Calculations on the reaction [C2H3O2]* + HfCl4 → Cl* + [C2H3O2]HfCl3 at a full inhibitor layer of acetic acid (bound by AcOH + NH2* → C2H3O2* + NH3; 4.3 per nm²) on a-Si3N4 with 4.3 NH2/nm² and 4.3 NH/nm² (surface cell area 1.16 nm², p = 10 Pa) with transition-state theory on HSE06-D3(BJ)//r2SCAN+rVV10 (remark: not checked against measurements; its edge-sharing tetrahedra may be unusually reactive; one patch of a glass that a learned potential made; the slab has a lower form; with estimated vibrations) yield a log10 of the rate constant of the reaction from the adsorbed state in s⁻¹ (250 °C) of -15.3.
Calculations on the reaction O-H* + TiCl4 → O-TiCl3* + HCl at a full inhibitor layer of butanethiol (bound by BuSH + OH* → C4H9S* + H2O; 2.7 per nm²), less one molecule per cell, on a-TiO2 slab with 4.1 surface OH per nm² (cell footprint 1.46 nm²) with HSE06-D3(BJ)//r2SCAN+rVV10 (remark: not checked against measurements; a higher saddle may lie on the way; an unconfirmed saddle; one patch of a glass that a learned potential made) yield a transition-state energy (relative to the separated reactants) of -0.84 eV, an activation barrier (from the adsorbed state) of 0.93 eV and a shift of the transition-state energy by the inhibitor (inhibited less uninhibited surface, each at its best site) of 0.46 eV.
With detailed balance with unit sticking on r2SCAN+rVV10//rev-vdW-DF2, we obtain for HMe-amd adsorbed on Si-terminated NiSi2(111) (HMe-amd: N,N'-dimethylacetamidine) (remark: the same calculation in rev-vdW-DF2 missed its lab check on binding energies) a log10 of the desorption rate constant in s⁻¹ (200 °C) of 1.6, a log10 of the desorption rate constant in s⁻¹ (300 °C) of 4.4 and a log10 of the desorption rate constant in s⁻¹ (400 °C) of 6.4.
Calculations on the reaction AlH2Br* → AlHBr* + H* on Mo(110) with harmonic transition-state theory on r2SCAN+rVV10//rev-vdW-DF2 (remark: the same calculation in rev-vdW-DF2 missed its lab check on barriers) yield a log10 of the forward rate constant in s⁻¹ (200 °C) of 12.8, a log10 of the forward rate constant in s⁻¹ (300 °C) of 12.8, a log10 of the forward rate constant in s⁻¹ (400 °C) of 12.8 and a log10 of the reaction probability per collision from the gas (300 °C) of 0.0.